With optB88-vdW//r2SCAN+rVV10, we obtain for the reaction AlH3(NMe3) → AlH3* + NMe3* (AlH3(NMe3) = trihydrido(trimethylamine)aluminium) on bare TiN(100) (1.16 nm² cell) (remark: r2SCAN+rVV10 missed its lab check on barriers; a lower path may exist; its electronic state is in doubt; the saddle may be that of another motion) a transition-state energy relative to the adsorbed state of 0.53 eV and a transition-state level, with the zero of energy at the separated reactants of -1.41 eV.